First-principles data

r2SCAN+rVV10 run on ordered In0.5Sc0.5N (space group P-3m1), P-3m1 order with 25% unlike pairs finished: energy per atom referenced to the P-3m1-ordered phase with 50% unlike pairs = -8.010 meV per atom